Ge1 Ir1 Ta1 (P-42m) by PET-OMat-S (machine-learned potential) => elastic stiffness c44 61.65 GPa, Poisson's ratio from the Hill-averaged bulk and shear moduli 0.346, longitudinal wave velocity of the polycrystalline aggregate 4.375 km s⁻¹, aggregate shear-wave velocity V<sub>S</sub> 2.121 km s⁻¹, Debye temperature from elastic constants 267.5 K